{"compound": "CrTi2MoN4", "space_group": "P3m1", "system": "Fe substituting for Cr, 1 in 4", "method": "r2SCAN meta-GGA", "density of states within about 0.4 eV of the Fermi energy [states/eV per atom]": 0.415, "spin polarisation in the vicinity of the Fermi level [%]": 4.48, "M_tot per cell [μB]": 8.144, "highest spin moment of any atom [μB]": 3.217}